{"formula": "RhSbTe", "sg": "No. 198", "xc": "a fit to the RPA's screening (on r²SCAN's bands)", "screening parameter μ [Å⁻¹]": 1.34}
{"formula": "γ-lithium beryllium silicate", "xc": "a fit to the RPA's screening (on r²SCAN's bands)", "screening parameter μ [Å⁻¹]": 1.45}
{"formula": "NaInSi2O6", "sg": "C2/c", "xc": "a fit to the RPA's screening (on r²SCAN's bands)", "screening parameter μ [Å⁻¹]": 1.41}